Computed values

An O atom (bonded to 2 In and 1 Ga at 1.87 to 2.19 Å) in non-crystalline In-Ga oxide of metal composition In:Ga = 2:1 (defect-free, melt-quenched sample 3) was studied in r2SCAN with semicore states (remark: such values missed their lab check; a learned potential made the glass), where its ¹⁷O quadrupolar coupling constant C_Q equals 3.58 MHz.
An O atom (bonded to 3 Ga; 2.77 Å from the defect) at interstitial H (charge +1; as a hydroxyl; nearest metals Ga at 2.2 Å, Ga at 2.4 Å, Ga at 2.5 Å, In at 2.9 Å and Ga at 3.3 Å) in non-crystalline In-Ga oxide of metal composition In:Ga = 1:2 was studied in r2SCAN (remark: such values missed their lab check; a learned potential made the glass), where its ¹⁷O quadrupolar coupling constant C_Q equals 6.68 MHz and its quadrupolar asymmetry parameter ηQ equals 0.06.
An O atom (bonded to 2 In and 1 Ga; 3.98 Å from the defect) at an O vacancy (charge +2; the missing O was bonded to 1 In, 2 Ga and 1 Zn; nearest metals Zn at 2.4 Å, Ga at 2.5 Å, In at 2.8 Å, Ga at 2.9 Å and Ga at 3.5 Å) in amorphous oxide with a metal composition of In:Ga:Zn = 3:2:1 was studied in HSE06 on r2SCAN geometries (remark: such values missed their lab check; a learned potential made the glass), where its ¹⁷O quadrupolar coupling constant C_Q equals 2.19 MHz.
Within HSE06 on r2SCAN geometries, an O atom (bonded to 3 Zn; to 4 Zn without the defect; 1.65 Å from the defect) at interstitial H (charge +1; as a hydroxyl; nearest metals Zn at 2.4 Å, Zn at 2.5 Å, In at 2.6 Å, In at 2.9 Å and Zn at 2.9 Å) in non-crystalline In-Zn oxide of metal composition In:Zn = 1:3 (remark: such values missed their lab check; a learned potential made the glass; includes a lasting rearrangement of the glass) is found to have a ¹⁷O quadrupolar coupling constant C_Q of 3.85 MHz.
Within LAK on r2SCAN geometries, an O atom (bonded to 4 Zn; 3.13 Å from the defect) at an O vacancy (charge +2; the missing O was bonded to 1 Ga and 2 Zn; nearest metals Zn at 2.0 Å, Ga at 2.0 Å, Zn at 2.2 Å, Ga at 3.2 Å and Zn at 3.2 Å) in amorphous Ga-Zn oxide (Ga:Zn = 1:2) (remark: such values missed their lab check; a learned potential made the glass; includes a lasting rearrangement of the glass) is found to have a ¹⁷O quadrupolar coupling constant C_Q of 2.89 MHz.
Within r2SCAN, an O atom (bonded to 1 In and 2 Ga; 2.61 Å from the defect) at an O vacancy (charge 0; the missing O was bonded to 1 In and 2 Ga; nearest metals In at 1.6 Å, Ga at 1.7 Å, Ga at 2.2 Å, Zn at 3.4 Å and Zn at 3.5 Å) in amorphous In-Ga-Zn oxide (In:Ga:Zn = 2:1:1) (remark: such values missed their lab check; a learned potential made the glass) is found to have a ¹⁷O quadrupolar coupling constant C_Q of 4.97 MHz and a quadrupolar asymmetry parameter ηQ of 0.51.
An O atom (neighbours Ga at 1.87 Å (which has 4 O), Ga at 1.93 Å (4 O), Zn at 1.97 Å (3 O), Ga at 2.19 Å (5 O); 3.08 Å from the defect) at interstitial H (charge -1; as H on metal; nearest metals Zn at 1.6 Å, Zn at 2.2 Å, Zn at 2.4 Å, Zn at 2.8 Å and Ga at 2.8 Å) in non-crystalline Ga-Zn oxide of metal composition Ga:Zn = 1:1 was studied in r2SCAN (remark: such values missed their lab check; a learned potential made the glass; usually not the lowest form at this charge; includes a lasting rearrangement of the glass), where its ¹⁷O quadrupolar coupling constant C_Q equals 2.73 MHz and its quadrupolar asymmetry parameter ηQ equals 0.67.
Within LAK on r2SCAN geometries, an O atom (bonded to 1 Ga and 3 Zn at 1.90 to 2.06 Å) in amorphous oxide with a metal composition of In:Ga:Zn = 1:2:1 (defect-free, melt-quenched sample 7) (remark: such values missed their lab check; a learned potential made the glass) is found to have a ¹⁷O quadrupolar coupling constant C_Q of 2.11 MHz.
Within LAK on r2SCAN geometries, an O atom (bonded to 2 In, 1 Ga and 1 Zn at 1.96 to 2.24 Å) in amorphous oxide with a metal composition of In:Ga:Zn = 2:3:1 (defect-free, melt-quenched sample 4) (remark: such values missed their lab check; a learned potential made the glass) is found to have a ¹⁷O quadrupolar coupling constant C_Q of 2.88 MHz.
Within r2SCAN, an O atom (bonded to 1 Ga and 2 Zn; 3.72 Å from the defect) at interstitial H (charge -1; as H on metal; nearest metals Ga at 1.6 Å, Ga at 2.0 Å, Ga at 2.9 Å, In at 3.0 Å and Zn at 3.3 Å) in amorphous oxide with a metal composition of In:Ga:Zn = 1:3:6 (remark: such values missed their lab check; a learned potential made the glass; usually not the lowest form at this charge) is found to have a ¹⁷O quadrupolar coupling constant C_Q of 5.46 MHz and a quadrupolar asymmetry parameter ηQ of 0.65.
An O atom (bonded to 4 In at 2.08 to 2.36 Å) in In2O3 in the amorphous state (defect-free, melt-quenched sample 5) was studied in LAK on r2SCAN geometries (remark: such values missed their lab check; a learned potential made the glass), where its ¹⁷O quadrupolar coupling constant C_Q equals -3.09 MHz.
Within LAK on r2SCAN geometries, an O atom (of a hydroxyl; neighbours In at 2.17 Å (which has 5 O), In at 2.33 Å (6 O), In at 2.34 Å (5 O); H at 0.970 Å; 0.97 Å from the defect) at interstitial H (charge +1; as a hydroxyl; nearest metals In at 2.5 Å, In at 2.5 Å, In at 2.6 Å, In at 2.7 Å and In at 3.5 Å) in non-crystalline In-Zn oxide of metal composition In:Zn = 1:2 (remark: such values missed their lab check; a learned potential made the glass; includes a lasting rearrangement of the glass) is found to have a ¹⁷O quadrupolar coupling constant C_Q of -5.63 MHz and a quadrupolar asymmetry parameter ηQ of 0.22.
An O atom (bonded to 3 In and 1 Ga at 2.07 to 2.51 Å) in non-crystalline In-Ga oxide of metal composition In:Ga = 3:1 (defect-free, melt-quenched sample 8) was studied in LAK on r2SCAN geometries (remark: such values missed their lab check; a learned potential made the glass), where its ¹⁷O quadrupolar coupling constant C_Q equals 2.59 MHz.
An O atom (of a hydroxyl; neighbours Zn at 2.03 Å (which has 5 O), Zn at 2.05 Å (4 O), Zn at 2.18 Å (6 O); H at 0.971 Å; 0.97 Å from the defect) at interstitial H (charge -1; as a hydroxyl; nearest metals Zn at 2.4 Å, Zn at 2.5 Å, Zn at 2.5 Å, Zn at 2.6 Å and In at 3.0 Å) in amorphous In-Zn oxide (In:Zn = 2:1) was studied in HSE06 on r2SCAN geometries (remark: such values missed their lab check; a learned potential made the glass; it may ionize in a larger cell; metals trap two of the electrons, and in HSE06 such forms are almost never as stable as charge +1), where its ¹⁷O quadrupolar coupling constant C_Q equals -5.80 MHz and its quadrupolar asymmetry parameter ηQ equals 0.54.
Within HSE06 on r2SCAN geometries, an O atom (bonded to 2 Ga; 2.61 Å from the defect) at an O vacancy holding one H (charge -1; as H on metal; the missing O was bonded to 1 In, 1 Ga and 1 Zn; nearest metals Ga at 1.5 Å, Zn at 1.7 Å, In at 2.3 Å, Zn at 3.0 Å and Zn at 3.3 Å) in underdense amorphous InGaZnO4 of density 5.24 g/cm³ (remark: such values missed their lab check; a learned potential made the glass; it may ionize in a larger cell; metals trap two of the electrons, and in HSE06 such forms are almost never as stable as charge +1) is found to have a ¹⁷O quadrupolar coupling constant C_Q of 4.91 MHz.
Within r2SCAN with semicore states, an O atom (bonded to 1 In and 2 Ga at 1.83 to 2.13 Å) in non-crystalline In-Ga oxide of metal composition In:Ga = 1:5 (defect-free, melt-quenched sample 6) (remark: such values missed their lab check; a learned potential made the glass) is found to have a ¹⁷O quadrupolar coupling constant C_Q of 6.13 MHz.